First-principles data

[GGA-PBE] AlAs₃In₂ (P3m1), with the lattice vectors of In₂AlSb₃: lowest ω_opt(Γ) (< 0 if imaginary) = 28.83 1/cm
[LDA] BKLi₂N₂ (I4/mmm), +1.5% (110) biaxial strain, out-of-plane dimension fixed: lowest ω_opt(Γ) (< 0 if imaginary) = 86.87 1/cm, ⟨ε∞⟩ = 3.606
[MACE-MPA-0+D3(BJ) (machine-learned potential)] La₄N₂Se₃ (Pnnm), with the lattice vectors of La₄N₂S₃ (remark: doubtful: it relaxed to a cell whose proportions differ from the given one's by over 8%): lowest ω_opt(Γ) (< 0 if imaginary) = 26.26 1/cm
[PET-OMat-S (machine-learned potential)] fluorite-type LuH2 (Fm-3m), -1% biaxial strain in the (001) plane: lowest ω_opt(Γ) (< 0 if imaginary) = 991.2 1/cm
[GGA-PBEsol] ordered In₀.₅Sc₀.₅N (P3m1): lowest ω_opt(Γ) (< 0 if imaginary) = 121.5 1/cm, ⟨ε∞⟩ = 6.943
[PET-OMat-S (machine-learned potential)] ordered K₁.₅Na₁.₅Cu₃As₂ (Cm): lowest ω_opt(Γ) (< 0 if imaginary) = 42.24 1/cm
[PET-OMat-S (machine-learned potential)] BiMgMn (F4̄3m): lowest ω_opt(Γ) (< 0 if imaginary) = 139.8 1/cm
[PET-OMat-S (machine-learned potential)] anatase TiO2 (I41/amd), -2% biaxial strain in the (110) plane: lowest ω_opt(Γ) (< 0 if imaginary) = 100.3 1/cm
[GGA-PBE] OPb, 2D sheet: lowest ω_opt(Γ) (< 0 if imaginary) = 78.38 1/cm
[GGA-PBE] HfGeO4 (Cmmm): lowest ω_opt(Γ) (< 0 if imaginary) = 133.0 1/cm
[PET-OMat-S+D3(BJ) (machine-learned potential)] HfNI, sheet, -2% biaxial strain in its plane: lowest ω_opt(Γ) (< 0 if imaginary) = 61.03 1/cm
[rev-vdW-DF2] SeTeW (P6̄m2), +1% (0001) biaxial strain, out-of-plane dimension fixed: lowest ω_opt(Γ) (< 0 if imaginary) = 21.99 1/cm